First-principles data

| compound | space group | method | interband part of Im ε(ω) at a photon energy of 3 eV | interband part of Im ε(ω) at a photon energy of 5 eV |
|---|---|---|---|---|
| NbCoRhIn | F-43m | r²SCAN | 26 | 11 |
| Ca2Zn4Ga3Al | P-4m2 | r²SCAN | 17 | 5.3 |
| Ca3Au2Al9 | Immm | r²SCAN | 15 | 5.0 |
| Ca3MgAu4 | P4/mmm | r²SCAN | 5.2 | 4.5 |